r2SCAN run on theta-phase CuAl2, (112)[1-10] symmetric tilt GB, Ta on Al site, solute on the Al site 1.1 Å away from the interface plane, boundary area of 0.83 nm² per solute atom (remark: not checked against measurements) finished: ΔE_seg from a substitutional site in bulk CuAl2 (negative = attractive) = -0.36 eV
RPBE run on cobalt substituting for aluminum at the coincidence interface between Al-terminated θ-CuAl2(001) and O-terminated α-quartz SiO2(0001), area per solute 1.08 nm², supercell with 3:5 surface cells, rotation angle 15°, in-plane strains in SiO2 of 3.5% and -0.4% (remark: not checked against measurements; an idealized interface, with no sites tried inside the SiO2; the partner has distorted; may depend strongly on the coverage; the solute relaxes over 1 Å off that site) finished: segregation energy at the most stable site, relative to a substitutional site in bulk CuAl2 (negative = favorable segregation) = -1.29 eV
RPBE run on Cu substituting for Al at the coincidence interface of Al-terminated θ-CuAl2(001) with Ta-terminated WC-type TaN(0001), one antisite atom per 1.08 nm², matched at 3:15 surface cells, rotated by 15°, TaN strained by 0.1% and -3.7% (remark: not checked against measurements; an idealized interface, with no sites tried inside the TaN) finished: segregation energy at the most stable site, relative to a substitutional site in bulk CuAl2 (negative = favorable segregation) = -0.41 eV